Simulation summary

Q: What does LDA give for rock salt GaN with Zn on 8.33% of the cation sites and Ta on 4.17% of the cation sites (stress-free, one quasi-random Ga42Zn4Ta2N48 cell) (remark: not checked against measurements)?
A: The cell parameter a is 4.206 angstrom.

Task: estimate the PBEsol result for the Σ99 (771)[1-10] symmetric tilt grain boundary in diamond-cubic C (remark: not checked against measurements; a lower structure may exist).
Answer: GB energy 2.393 J m⁻²